Calculated properties

Formula & Symmetry & System & Theory & Remark & Result \\
\hline
m-phase ZrO2(010) film between TiN(001) contacts with 5.5 added oxygen atoms per square nanometer & - & N atom (bonded to 4 Ti at 1.94 to 2.29 Å and 1 La at 2.40 Å; bonded to the added La; 0.3 Å into the electrode from the electrode's outer plane) at La on Ti's site (0.6 Å outside the electrode's outer plane) in a stack & r²SCAN ΔSCF & atoms' shifts narrowly missed their lab check; one small model of the interface & core-level N 1s binding-energy shift (relative to the same atom without the defect) -0.44 eV \\
Sb2Te3 & - & recoiling Te atom, tetradymite structure, bonded to 6 Sb, 140-atom cell at 0 K, at r2SCAN+rVV10's lattice, kicked along [0.61 -1 0.39 -0.08], 37° from pointing at a bonded neighbour, on a line that passes 1.6 Å from the Te atom 4.0 Å ahead, one trajectory after a recoil of 20.6 eV & r²SCAN molecular dynamics & - & distance of the struck atom from its site (at 7.03 fs) 0.39 Å; distance of the struck atom from its site (at 11.11 fs) 0.62 Å; distance of the struck atom from its site (at 17.35 fs) 0.95 Å; distance of the struck atom from its site (at 23.87 fs) 1.29 Å; distance of the struck atom from its site (at 35.93 fs) 1.84 Å; distance of the struck atom from its site (at 52.87 fs) 2.47 Å \\
substitutional La on the Ti site in amorphous Ti47N33O20 & - & sample mean, one value per site & r²SCAN & not checked against measurements; a learned potential made the glass & substitution energy (against bulk La and bulk Ti) 2.24 eV \\
Au & Fm-3m & freestanding 1.19-nm-thick (111)-oriented thin film, slab of 5 atomic layers, ordered F adlayer (6.8 atoms/nm²) on the top surface, 300 K, transport along [1-21] & RPBE on rescaled r²SCAN geometries & not checked against measurements & ballistic conductance per width 11.2 G₀/nm; ballistic conductance per cross-sectional area 0.719 ×10¹⁵ S/m²; ratio to the bulk's ballistic conductance per area 0.860; ratio to the bulk's conductivity (at the same constant relaxation time) 0.720; ratio to the clean film's ballistic conductance (along the same crystal direction) 0.863 \\
glassy Na2Si2O5 & - & one H2 molecule & rev-vdW-DF2 on r²SCAN+rVV10 geometries & not checked against measurements; a learned potential made the glass & solution energy at the lowest site (from the free gas, negative if bound, median over 5 cells) -0.10 eV \\
gaseous GaMe3 & - & name: trimethylgallium (TMGa) & binary-encounter-Bethe (BEB) theory on G0W0 levels//ωB97X-D3(BJ) & not checked against measurements & electron-impact ionization rate coefficient (Maxwellian electrons, kT = 2 eV) 3.2e-16 m³/s; electron-impact ionization rate coefficient (Maxwellian electrons, kT = 3 eV) 2.6e-15 m³/s; electron-impact ionization rate coefficient (Maxwellian electrons, kT = 5 eV) 1.8e-14 m³/s; electron-impact ionization rate coefficient (Maxwellian electrons, kT = 10 eV) 9.2e-14 m³/s \\
InGaZnO4 & P2/m & Os on Ga's site, Ga and Zn ordered in rows, charge 0, spin 3/2, about Cs symmetry, nucleus: O with 2 Ga at 1.87 to 2.14 Å and 2 Zn at 1.98 Å, 3.63 Å from the atom with the most spin & HSE & - & isotropic ¹⁷O hyperfine coupling a -6.60 MHz; axial ¹⁷O hyperfine coupling b (A∥ = a + 2b) -0.82 MHz; quadrupole coupling eQVzz/h of ¹⁷O -2.48 MHz; field-gradient asymmetry η 0.85; net spin on the atom (in its Voronoi cell) 0.017 electrons; net s spin on the atom (in its PAW sphere) 0.002 electrons \\
anatase O2Ti & - & Ni_{Ti}, charge +2, spin 1, about C2 symmetry, nucleus: Ti with 6 O at 1.87 to 2.37 Å, 2.37 Å from the atom with the most spin, mean of 2 alike & HSE & not checked against measurements; a lower, rearranged state exists & quadrupole coupling eQVzz/h of ⁴⁷Ti 33.8 MHz; field-gradient asymmetry η 0.18 \\
O dangling bond (back-bonded to two Al atoms) with added H near the amorphous Al2O3/monolayer MoS2 interface & - & 1.3 Å into the a-Al2O3 from interface 1 & HSE06+D3(BJ) & one site in one model; the defect moves or rebonds away from this site; a lower structure may be missing; not checked against measurements & binding energy (positive if bound) relative to a free H atom (Fermi level at mid-gap of monolayer MoS2) 4.42 eV; binding energy (positive if bound) relative to a free H atom (Fermi level at the CBM of monolayer MoS2) 3.36 eV \\
HfO2/SiO2 on Si(001) & - & Si atom (bonded to 3 O at 1.66 to 1.69 Å and 1 Hf at 2.75 Å; 1.5 Å from the defect's centre; 0.9 Å into the amorphous SiO2 from the SiO2/HfO2 interface nearest the channel's upper face) at an O vacancy (charge 0; 0.5 Å into the amorphous SiO2 from the SiO2/HfO2 interface nearest the channel's upper face) in a stack & HSE06 ΔSCF & atoms' shifts narrowly missed their lab check; one small model of the interface; the frozen core made Si's shifts 12% too large in test molecules; includes this model's interface dipole & core-level Si 2p binding-energy shift (relative to the mean line inside the Si without the defect) 1.63 eV \\
polar orthorhombic (Pca21) ZrO2 with Mg on 3.12% of the cation sites, compensating vacancies on 1.56% of the O sites and uncompensated vacancies on 3.12% of the O sites & - & stress-free, one quasi-random Zr31MgO61 cell & HSE & not checked against measurements & lattice constant a 5.240 Å; lattice constant b 5.054 Å; lattice constant c 5.083 Å \\
rutile GeO2 & P42/mnm & N_{O}–N_{O} complex, ground-state configuration in each charge state & DD-r²SCAN & not checked against measurements & relaxation volume (charge -1, Fermi level at the valence band top) 4.9 Å³; relaxation volume (charge -1, Fermi level at the conduction band bottom) -3.4 Å³ \\
AsGa & - & Ga_{As}–Ga_{As} complex, charge -1, spin 1/2, about C1 symmetry, nucleus: As with 4 Ga at 2.44 to 2.47 Å, 3.93 Å from the atom with the most spin & DD-PBE0 on HSE06 geometries & sensitive to the k-mesh & quadrupole coupling eQVzz/h of ⁷⁵As -40.0 MHz; net spin on the atom (in its Voronoi cell) 0.067 electrons \\
Mo(C6H6)2* → Mo(C6H6)* + C6H6* on tetragonal MoSi2(112) (Si-terminated) with 4.8 H/nm² preadsorbed & - & surface cell area 1.65 nm² & optB88-vdW//rev-vdW-DF2 & the same calculation in rev-vdW-DF2 missed its lab check on clean surfaces' barriers; the path may rise further; only an estimate, as no saddle converged & activation barrier from the adsorbed reactant 1.94 eV; energy of the transition state relative to the gas-phase reactant 0.69 eV \\
α-Al2O3 & R-3c & Ir_{i}, charge +2, spin 1/2, about Ci symmetry, nucleus: Ir with 6 O at 2.03 to 2.22 Å and 2 Al at 2.29 Å, part of the defect and with the most spin & HSE & transition-metal guests' couplings missed their lab check; much of the isotropic part may be the PAW potential's error; the PAW potential made test molecules' isotropic parts too large; the orbital term is left out, and may be large; the isotropic part lacks core polarization; in a test radical the isotropic part was over 25% off the all-electron value & isotropic ¹⁹³Ir hyperfine coupling a 31.9 MHz \\
substitutional N on an O site near the amorphous Al2O3/amorphous In3GaZn2O8 interface & - & distance to interface 1 = 6.9 Å, in a-In3GaZn2O8, nearest neighbors 1 × Ga, 1 × In, 2 × Zn & HSE & one site in one model; a metastable level; the glass itself may hold the carrier; includes a wider rearrangement of the stack; not converged with the cell's size; its depth differs with its charge; this method missed its lab check & transition level above valence band of amorphous In3GaZn2O8 (+5/+4) 1.64 eV; transition level below conduction band of amorphous In3GaZn2O8 (+5/+4) 0.63 eV; transition level above valence band of amorphous Al2O3 (+5/+4) 1.51 eV; transition level below conduction band of amorphous Al2O3 (+5/+4) 3.92 eV; transition level above valence band of amorphous In3GaZn2O8 (+4/+3) 1.59 eV; transition level below conduction band of amorphous In3GaZn2O8 (+4/+3) 0.67 eV \\
the reaction Si3H8* → SiH3SiH2* + SiH3* on Si-terminated TaSi2(10-12) precovered with 7.9 Br per nm² & - & 1.53 nm² cell & rev-vdW-DF2 & this method missed its lab check on clean surfaces' barriers; the layer has a lower arrangement that the search missed; the surface itself rearranges; the layer rearranges into a higher form than its reference, and a lower one may exist; may include a further rebuilding of the surface; only an estimate, as no saddle converged & energy of the transition state relative to the gas-phase reactant 2.18 eV \\
gaseous AsH2I & - & name: iodoarsine & binary-encounter-Bethe (BEB) theory on G0W0 levels//ωB97X-D3(BJ) & not checked against measurements & electron energy at the peak of the ionization cross section 54 eV \\
reaction Nb(CH3)3Cl2* → Nb(CH3)2Cl2* + CH3* on Si-terminated NbSi2(10-12) precovered with 6.5 CH3 per nm² & - & surface cell area 1.53 nm² & harmonic transition-state theory on rev-vdW-DF2 & this method missed its lab check on clean surfaces' barriers; the surface itself rearranges; the barrier may be far too high, as the path may not begin at the reactant's lowest pose; the saddle has no imaginary mode on a rigid slab; the layer rearranges into a higher form than its reference, and a lower one may exist; may include a further rebuilding of the surface; may be too fast, as any rise to the separated fragments isn't counted & log10 of the forward rate constant in s⁻¹ (200 °C) -8.6; log10 of the forward rate constant in s⁻¹ (300 °C) -5.8; log10 of the forward rate constant in s⁻¹ (400 °C) -3.8 \\
amorphous In-Ga-O with In:Ga = 1:2 & - & Ga atom (bonded to 5 O; to 4 O without the defect; 2.97 Å from the defect) at an O vacancy with one H 3.6 Å away (charge -1; as H on metal; the missing O was bonded to 1 In and 2 Ga; the metals nearest to the vacant site are In at 1.5 Å, Ga at 1.7 Å, In at 2.5 Å, Ga at 3.0 Å and Ga at 3.3 Å) & r²SCAN & such values missed their lab check; a learned potential made the glass; metals trap two of the electrons, and in HSE06 such forms are almost never as stable as charge +1 & quadrupole coupling C_Q of ⁷¹Ga -20.6 MHz; field-gradient asymmetry η 0.66 \\
near-interfacial V_Si center in a Si4O5N2-on-Si(001) stack & - & 1.0 Å into the Si from interface 1, at a site bonded to 1 O + 3 Si, Fermi level at the VBM of Si, against Si & HSE & one site in one model; its rebonding leaves an atom further out short of a bond; not checked against measurements & formation energy (charge +2) 2.88 eV \\
single Na adatom on θ-TaN(0001) carrying a complete NH layer on the next N sites & - & - & transition-state theory on rev-vdW-DF2 & the same calculation in r2SCAN+rVV10 missed its lab check on barriers; an idealized termination & rate per path of hopping in the easiest direction (25 °C) 1.1e+08 s⁻¹; rate per path of hopping in the easiest direction (100 °C) 9.8e+08 s⁻¹; rate per path of hopping in the easiest direction (250 °C) 1.2e+10 s⁻¹; rate per path of hopping in the easiest direction (400 °C) 4.5e+10 s⁻¹ \\
gaseous 1,4-C6H4(NH2)2 & - & name: 1,4-diaminobenzene & G0W0@ωB97X-D3(BJ)//ωB97X-D3(BJ) & - & binding energy of occupied level 7 (counted from the highest, with levels of like energy grouped) 13.2 eV; binding energy of occupied level 8 (counted from the highest, with levels of like energy grouped) 14.2 eV; binding energy of occupied level 9 (counted from the highest, with levels of like energy grouped) 14.8 eV; binding energy of occupied level 10 (counted from the highest, with levels of like energy grouped) 16.4 eV; binding energy of occupied level 11 (counted from the highest, with levels of like energy grouped) 16.4 eV; binding energy of occupied level 12 (counted from the highest, with levels of like energy grouped) 17.2 eV \\
aqueous cleavage of the Si-Ge bond of Si(OH)2-Ge on an edge of a ten-atom cage cut from silicon and capped with H, as on a (100) face, with Si elsewhere (a cluster model of SiGe) by water & - & associative pathway in pure water, 3 extra explicit H2O & ωB97M-V/C-PCM//B3LYP-D4 & this method missed its lab check & Gibbs energy of the product complex relative to the separated reactants (25 °C) -56.3 kJ/mol \\
OH-covered β-Ga2O3(010) (terminal hydroxyl density 5.8 nm⁻², bridging hydroxyl density 5.8 nm⁻²) & - & O atom (in HO2; bonded to H and O) of the adsorbed product of the step OH* + H2O2 → OOH* + H2O, θ = 0.73 nm⁻² & PBEsol ΔSCF on r²SCAN+rVV10 geometries & its lab check passed, but had no case like this; the product may have lower forms; less sure, as electrons probably drifted into a level that the hole pulls down & core-level O 1s binding energy (from the vacuum level of the adsorbate-free surface, calibrated to one measured line) 538.73 eV; core-level O 1s binding-energy shift (relative to the substrate's own line) 2.96 eV \\
amorphous Ga-Zn-O with Ga:Zn = 1:2 & - & O atom (bonded to 2 Ga and 1 Zn; 2.87 Å from the defect) at interstitial H (charge -1; as a hydroxyl; nearest metals Zn at 2.5 Å, Ga at 2.5 Å, Zn at 2.6 Å, Zn at 2.7 Å and Zn at 3.0 Å) & LAK on r²SCAN geometries & such values missed their lab check; a learned potential made the glass; metals trap two of the electrons, and in HSE06 such forms are almost never as stable as charge +1; includes a lasting rearrangement of the glass & quadrupole coupling C_Q of ¹⁷O 4.85 MHz \\
amorphous In-Ga-Zn oxide (In:Ga:Zn = 1:4:1) & - & O atom (bonded to 3 Ga and 1 Zn; 2.88 Å from the defect) at interstitial H (charge -1; as H on metal; nearest metals Ga at 1.6 Å, Ga at 2.1 Å, In at 3.1 Å, Ga at 3.3 Å and Ga at 3.4 Å) & r²SCAN & not checked against measurements; a learned potential made the glass; usually not the lowest form at this charge; includes a lasting rearrangement of the glass; without the cell's charged background, about 0.2 eV higher per unit of positive charge; with the core hole its sign may differ & initial-state O 1s binding-energy shift (relative to its element's mean in the defect-free film) 0.47 eV; initial-state O 1s binding-energy shift (relative to the same atom without the defect) 0.12 eV \\
OsAl & Pm-3m & free-standing 1.17 nm diameter [100] nanowire, 24 atoms per repeat, as Al12Os12 & r²SCAN & this method missed its lab check on elements' work functions; magnetic here, unlike the bulk, perhaps spuriously & work function 4.73 eV \\
Al7BN8 & Cm & Au on B's site, an ordered alloy & DD-RSH-CAM & - & highest stable charge 2 e; lowest stable charge -2 e \\
In-Ga-Zn oxide (amorphous, 1:3:6 metal atomic ratio) & - & In atom (neighbours O at 2.10, 2.11, 2.15 and 2.19 Å; H at 1.90 Å; nearest metal Zn at 3.22 Å; 1.9 Å from the defect) at an O vacancy holding two H (charge +2; as one H on metal and a hydroxyl; the missing O was bonded to 3 In and 1 Zn; nearest metals In at 2.2 Å, In at 2.4 Å, Zn at 2.5 Å, In at 3.1 Å and In at 3.2 Å) & LAK on r²SCAN geometries & such values missed their lab check, which had only other elements; a learned potential made the glass; the sign means little, as η is near 1 & quadrupole coupling C_Q of ¹¹⁵In -158 MHz; field-gradient asymmetry η 0.92 \\
zincblende GeSi & - & Fe_{Si}, ordered phase of the alloy, minimum-energy defect configuration at each q & DD-r²SCAN & the spin is unsure; not checked against measurements & transition level above valence band (0/-1) 0.23 eV; pressure coefficient of the transition level's height above the valence band (0/-1) 4 meV/GPa; pressure coefficient of the transition level's depth below the conduction band (0/-1) -21 meV/GPa \\
Hf0.75Zr0.25O2:Sr (Pca2₁, 6.25% cation-site substitution, 3.12% of O sites vacant for charge balance) & - & zero stress, one Hf23Zr7Sr2O62 SQS supercell, coherent switching path through the t-phase & GGA-PBEsol & the same calculation in r2SCAN+rVV10 missed its lab check; the tetragonal structure is distorted; real films switch at far lower fields & intrinsic coercive field from the path's steepest slope (forward) 13.5 MV/cm; intrinsic coercive field from the path's steepest slope (backward) 8.3 MV/cm \\